First-principles data

calcium selenide CaSe (P63/mmc, No. 194)
functional: r²SCAN
shear modulus μ: 34 GPa
Young's modulus (Y): 83 GPa

gallium ruthenium oxide Ga2RuO7 (P-1, No. 2)
functional: r²SCAN+rVV10
computed direct gap Eg^dir: 0.54 eV

AuV3O6 (Pmn21)
functional: r²SCAN+U
mean atomic volume: 11 A^3/atom

Mg3Be4As4Se (R-3m, No. 166)
functional: r²SCAN+rVV10
mean atomic volume: 16 A^3/atom